DFT results

RuSiON₅H₁₂F₇ in Pc
functional: r2SCAN+rVV10
nearest neighbours (N–H): 1.02 Å
nearest neighbours (O–N): 1.15 Å
nearest neighbours (Si–F): 1.68 Å
nearest neighbours (Ru–N): 1.72 Å
nearest neighbours (Ru–F): 1.94 Å

Mg₂RhPt in P4/mmm
functional: r2SCAN
nearest neighbours (Mg–Pt): 2.69 Å
nearest neighbours (Mg–Rh): 2.69 Å

LiTiNiAl in F-43m
functional: r2SCAN
nearest neighbours (Li–Al): 2.55 Å
nearest neighbours (Li–Ti): 2.55 Å
nearest neighbours (Ti–Ni): 2.55 Å

Ni₂Ir in Cmcm
functional: r2SCAN
nearest neighbours (Ni–Ni): 2.44 Å
nearest neighbours (Ni–Ir): 2.56 Å

Ca₄O₃F₂ in C2/m
functional: r2SCAN
nearest neighbours (Ca–O): 2.28 Å
nearest neighbours (Ca–F): 2.33 Å

PdAu2F6 in P-1
functional: r2SCAN+rVV10
nearest neighbours (Au–F): 1.92 Å
nearest neighbours (Pd–F): 1.96 Å

ScPtCu₂ in Pmmn
functional: r2SCAN
nearest neighbours (Pt–Cu): 2.61 Å
nearest neighbours (Sc–Pt): 2.67 Å

Rb₂S₂O₃·H₂O in C2/m
functional: r2SCAN
nearest neighbours (H–O): 0.96 Å
nearest neighbours (S–O): 1.47 Å
nearest neighbours (S–S): 2.05 Å
nearest neighbours (Rb–O): 2.85 Å

K2SbAs in Amm2
functional: r2SCAN+rVV10
nearest neighbours (Sb–As): 2.70 Å
nearest neighbours (K–As): 3.39 Å

FrLi₃Po₂ in C2/m
functional: r2SCAN+rVV10
nearest neighbours (Li–Po): 2.71 Å
nearest neighbours (Li–Li): 2.74 Å
nearest neighbours (Fr–Li): 4.03 Å

La₃O₄Te in P4/mmm
functional: r2SCAN
nearest neighbours (La–O): 2.30 Å
nearest neighbours (La–Te): 3.84 Å

CsCoUS₃ in Cmcm
functional: r2SCAN+rVV10
nearest neighbours (Co–S): 2.27 Å
nearest neighbours (U–S): 2.69 Å
nearest neighbours (Cs–S): 3.46 Å